1. a-InGaZnO4 model prepared by cooling at 270 K/ps, In atom (bonded to 6 O; 3.61 Å from the defect) at an O vacancy (charge 0; the missing O was bonded to 2 In, 1 Ga and 1 Zn; nearest metals Ga at 1.6 Å, In at 1.9 Å, Zn at 2.0 Å, In at 2.3 Å and In at 3.6 Å): LAK on r²SCAN geometries (remark: such values missed their lab check, which had only other elements; a learned potential made the glass) QCC C_Q for In-115 107 MHz
2. gallium arsenide (GaAs) [F-43m], 90-degree Shockley partial, Burgers vector 1/6⟨112⟩, line along ⟨110⟩, glide plane (111), core structure: glide set, with the double-period reconstruction, dipole array with cores 20 Å apart: r2SCAN meta-GGA (remark: the same calculation in HSE06 missed its lab check) topmost filled level over both cores, measured from the top of the bulk valence band, at a bulk gap of 0.96 eV 0.20 eV, lowest unoccupied level relative to the bulk VBM (over both cores, bulk band gap 0.96 eV) 0.82 eV
3. reaction SiH2I2(a) → SiHI2(a) + H(a) on RhSi(011) in the MnP structure with Si termination (axes b < a < c): RPBE//rev-vdW-DF2 (remark: it probably has a faster way to split; the saddle is mainly another motion than the bond's breaking; the reactant is unbound in this method, so this means little; the top lies below the separated reactants or products) Ea from the adsorbed reactant -0.05 eV
4. a-In–Ga–Zn–O with cation ratio In:Ga:Zn = 1:3:6, H atom (neighbours Zn at 1.67 Å (which has 3 O), In at 2.32 Å (5 O); nearest O at 2.72 and 2.74 Å) at an O vacancy holding one H (charge 0; as H on metal; the missing O was bonded to 1 In, 2 Ga and 1 Zn; nearest metals Ga at 1.7 Å, Ga at 1.9 Å, Zn at 1.9 Å, In at 2.6 Å and Ga at 3.2 Å): LAK on r²SCAN geometries (remark: not checked against measurements; a learned potential made the glass; this form is never the stable one in HSE06) ¹H a_iso 220 MHz, principal value of A(¹H) with the smallest magnitude 215 MHz, intermediate-magnitude principal value of the ¹H hyperfine tensor 218 MHz, A_max(¹H) (hyperfine principal value of largest magnitude) 228 MHz
5. Si DB with Si_2O backbonding near the interface of HfO2/SiO2/Si(001), 0.6 Å into the Si from interface 1, the upper (001) face of Si against SiO2, total charge 0, reaction: Si-H + H′2 → Si-H′ + HH′: r²SCAN+rVV10 (remark: one path at one site in one model; the same calculation in HSE06 missed its lab check) EIS − [E(neutral passivated site) + E(H2, gas)] 0.48 eV, energy of the final state with respect to the neutral passivated site alone and a free H2 molecule 0.00 eV
6. wurtzite-structure Al0.75Sc0.25N with 16.7% of its cation sites occupied by La, (0001) film, +2% epitaxial strain, one Al28Sc12La8N48 SQS supercell: DFT-LDA (remark: not checked against measurements) open-circuit longitudinal sound velocity along the c axis 7.19 km s⁻¹
7. amorphous Ga2O3, Ga atom (neighbours O at 1.86, 1.88, 1.91, 2.02 and 2.06 Å; nearest metal Ga at 2.90 Å; 4.49 Å from the defect) at an O vacancy holding one H (charge 0; as H on metal; the missing O was bonded to 3 Ga; nearest metals Ga at 1.4 Å, Ga at 1.8 Å, Ga at 2.6 Å, Ga at 3.4 Å and Ga at 3.5 Å): HSE06 on r²SCAN geometries (remark: a learned potential made the glass; this form is never the stable one in HSE06) s-like net spin within the atom's PAW radius 0.002 electrons, np↑ − np↓ within the atomic PAW sphere 0.003 electrons, local d spin magnetization in the PAW sphere 0.002 electrons
8. an isolated pair of neutral He and Rb atoms, lowest electronic state found, relative to the separate atoms: scalar-relativistic PBE0 (remark: not checked against measurements) interaction energy at a separation of 0.07 Å 8898.4 eV, interaction energy at a separation of 0.1 Å 5216.1 eV, interaction energy at a separation of 0.125 Å 3629.3 eV, interaction energy at a separation of 0.15 Å 2635.3 eV, interaction energy at a separation of 0.2 Å 1517.1 eV, interaction energy at a separation of 0.25 Å 960.8 eV
9. Al2O3/GaN(0001) interface with a nearby oxygen vacancy, interface 1, GaN (0001) (Ga face)/amorphous Al2O3, d = 3.6 Å into the Al2O3, site bonded to 3 Al atoms: r2SCAN meta-GGA (remark: one site in one model; a metastable level in HSE06; the same calculation in HSE06 missed its lab check) ε(+1/0) − E_VBM, GaN 2.12 eV
10. wurtzite-structure Al0.67Sc0.33N with 16.7% of its cation sites occupied by Gd, fully relaxed Al24Sc16Gd8N48 supercell, one special quasi-random structure: DFT-LDA (remark: the same calculation in r2SCAN+rVV10 missed its lab check) piezoelectric coupling coefficient kt^2 28.1 %
11. N(CH3)2(a) → CH3NCH2(a) + H(a) on HfN(100)-Hf/N: harmonic transition-state theory on r²SCAN+rVV10//rev-vdW-DF2 (remark: the same calculation in rev-vdW-DF2 missed its lab check on barriers; the program warned about an electronic state; the barrier may be too low, as DFT didn't follow the whole path) log10 of the rate constant of the forward reaction in s⁻¹ at 200 °C 3.7, log10 of the rate constant of the forward reaction in s⁻¹ at 300 °C 5.1, log10 of the rate constant of the forward reaction in s⁻¹ at 400 °C 6.1, log10 of the backward rate constant in site⁻¹ s⁻¹ at 300 °C and unit coverages 3.7
12. AlCl⁻ formation through loss of neutral H2O in DEA to gaseous AlCl(OH2): CCSD(T)//ωB97X-D3(BJ) (remark: not checked against measurements) thermochemical onset at 0 K 0.13 eV
13. reaction Al(Me-amd)(CH3)* → Al(CH3)* + Me-amd* on Ru(0001), Me-amd: N,N'-dimethylacetamidinate: harmonic transition-state theory on r²SCAN+rVV10//rev-vdW-DF2 (remark: the same calculation in rev-vdW-DF2 missed its lab check on barriers) log10 of the rate constant of the forward reaction in s⁻¹ at 200 °C 8.8, log10 of the rate constant of the forward reaction in s⁻¹ at 300 °C 9.7, log10 of the rate constant of the forward reaction in s⁻¹ at 400 °C 10.3, log10 of the backward rate constant in site⁻¹ s⁻¹ at 300 °C and unit coverages 8.6
14. amorphous sp²-bonded BN, one NH3 molecule, at one cell's bottleneck, in a ring of 8 B and 8 N atoms, centred 2.24 Å from the nearest atom of the undisturbed glass, closest contact H to N 2.07 Å: r²SCAN+rVV10 (remark: the glass is a bond-switching model; for the intact gas, which may also react with the glass; a lower path may be missing) length of the activated jump 2.8 Å, largest net atomic displacement in the glass network on barrier crossing 0.4 Å, activation energy for that single hop out of the shallower well (coarser computational settings) 0.73 eV, hopping barrier for that one jump from its deeper minimum, using coarser settings 1.42 eV
15. otherwise H-passivated Ge(001)-2×1 surface, reaction SiH2Cl2(g) → SiH2Cl* + Cl* (dissociative adsorption; SiH2Cl goes to the Ge atom and Cl to the Sn atom) at the two atoms of one dimer (bare Ge and bare Sn), in-plane supercell area 2.56 nm²: transition-state theory on HSE06-D3(BJ)//r²SCAN+rVV10 with a ωB97M-V cluster correction (remark: r2SCAN+rVV10 missed its lab check on barriers; a barrierless path may exist) log10 of the rate in s⁻¹ per unoccupied site for gas-phase reactant at 1 Torr crossing the barrier at 300 °C -0.6, log10 of the rate in s⁻¹ per unoccupied site for gas-phase reactant at 1 Torr crossing the barrier at 400 °C -0.3, log10 of the rate in s⁻¹ per unoccupied site for gas-phase reactant at 1 Torr crossing the barrier at 500 °C -0.1, log10(k/s⁻¹) from the adsorbed state at 300 °C 5.6, log10(k/s⁻¹) from the adsorbed state at 400 °C 6.5, log10(k/s⁻¹) from the adsorbed state at 500 °C 7.2
16. zirconium-doped HfO2 in the polar Pca2_1 phase, Zr on 50% of cation sites, fully relaxed Hf16Zr16O64 supercell, one special quasi-random structure: r²SCAN+rVV10 (remark: not checked against measurements) bulk modulus (Voigt–Reuss–Hill average) 221 GPa, Hill shear modulus, GH 116 GPa